crystal, symmetry, system, method, energy per atom referenced to the P4mm structure [meV per atom]
cubic PbTiO3, Pm-3m, started as Pm-3m, SCAN, 28.62
SrTiO3, Amm2, -, PBE+SOC, -0.24
rhombohedral BaO3Ti, -, -, rigid-ion Morse (force field), 0.00